Simulation summary

Formula & Symmetry & Case & Functional & Remark & E$_{surf}$ [J m⁻²] \\
\hline
MgPdCd & P63/mmc & (21-30) surface & r2SCAN & perhaps lowered by a distortion & 1.01 \\
(110) Pt$_7$Rh$_{16}$Ru surface & Cm, monoclinic & - & r2SCAN & - & 2.50 \\
(112) L10 IrTi surface & - & - & r2SCAN & - & 2.12 \\
(130) InZnAgSe$_3$ surface & C222$_1$, orthorhombic & - & r2SCAN+rVV10 & - & 0.47 \\
(20-3) Al$_5$V$_4$ surface & C2/m, monoclinic & - & r2SCAN & - & 1.87 \\
(10-12) hcp Hf surface & - & - & r2SCAN & - & 2.15 \\
(21-30) Hf$_5$BSb$_3$ surface & P6$_3$/mcm, hexagonal & - & r2SCAN & - & 1.23 \\
(01-12) ZnGeBiAs surface & R3m, rhombohedral & - & r2SCAN+rVV10 & - & 0.25 \\